First-principles data

DFT-PBE gives the neutral Mg vacancy (VMg) (4-fold site) in Mg3H2Cl4 [I4/mmm, No. 139] (36 atoms/cell) a calculated largest energy gap near the Fermi level of 3.921 eV and a calculated HOMO-LUMO energy gap ΔE_HL of 0.000 eV.